formula; system; method; remark; stable charge with the Fermi level at the VBM of monoclinic HfO2 [e]; stable charge with the Fermi level at the CBM of monoclinic HfO2 [e]
H-decorated V_O near the interface between the (001) face of monoclinic HfO2 and amorphous SiO2; 0.2 Å from interface 1 in m-HfO2; HSE06 hybrid DFT; "one site in one model; shallow levels aren't counted; the passivant doesn't stay bonded at the defect; the defect moves or rebonds away from this site; includes a wider rearrangement of the stack; its depth differs with its charge"; 3; -1